compound, space group, system, theory, remark, result
monoclinic Sb4STe5, "C2/m, no. 12", -, PET-MAD-S 1.6+D3(BJ) (machine-learned potential), -, bulk modulus B 31 GPa
orthorhombic YScSb2(001) surface, "Pmmn, no. 59", 8.4 Å film, DFT-PBEsol, -, density of electronic states g(E) within roughly 0.2 eV on either side of the Fermi level 0.257 states/eV per atom
wurtz-stannite Ag2CdSiS4, -, "As_S (site 1 of 3), 1 in 16", TM, doubtful: it includes the strain energy of another functional's geometry, substitutional energy 1.73 eV
tetragonal Ta4FeCo(100) surface, "I422, no. 97", 9.0 Å film, EAM (force field), -, specific surface energy 2.51 J/m^2